Computed values

PBEsol gives TiGeCSi (P3m1) a lattice constant a of 3.626 Å, a lattice constant c of 5.521 Å, a density of 4.242 g/cm³, a mean distance to the nearest neighbour of 2.056 Å and a shortest distance between two atoms of 1.869 Å.
PBE predicts that Ga substituting for Si (next to 2 Ge and 2 Si) in Si2CGe (Pmm2) (1 in 16) has a lattice constant a of 3.238 Å, a lattice constant b of 3.708 Å, a lattice constant c of 5.270 Å, a mean distance from the doped site to its 4 nearest neighbours of 2.445 Å and a change in volume per atom of -0.514 %.
PBE predicts that B4NP3 (Pmm2) has a lattice constant a of 3.073 Å, a lattice constant b of 6.165 Å and a lattice constant c of 4.320 Å.
PBEsol gives Sn substituting for Sb (site 3 of 3) in Ga2Al2PSb3 (Pm) (8.33% Sn) a lattice constant a of 6.966 Å, a lattice constant b of 4.166 Å, a lattice constant c of 7.322 Å, a mean distance from the doped site to its 4 nearest neighbours of 2.628 Å and a change in volume per atom of -0.251 %.
When ZnTe (sphalerite, F-43m) is measured, the density is 5.668 g/cm³. PBEsol predicts that rock-salt ZnTe (#225) has a lattice constant a of 5.659 Å, a density of 7.072 g/cm³, a mean distance to the nearest neighbour of 2.830 Å and a mean distance from Zn to its 6 nearest neighbours of 2.830 Å.
PBEsol gives Pb replacing Sc in ordered Sc$_{0.5}$In$_{0.5}$N (#166) (1 out of 7) a lattice constant a of 3.280 Å, a lattice constant c of 15.77 Å, a mean distance from the doped site to its 6 nearest neighbours of 2.393 Å and a change in volume per atom of 3.033 %.
PBE predicts that Mg$_4$GeSiO$_8$ (#156) has a lattice constant a of 6.045 Å and a lattice constant c of 4.909 Å.
rVV10 predicts that Te substituting for I (site 1 of 5) in Pb3BrI5 (P3m1) (1 in 20) has a lattice constant a of 4.563 Å, a lattice constant c of 20.67 Å, a mean distance from the doped site to its 3 nearest neighbours of 3.158 Å and a change in volume per atom of -0.807 %.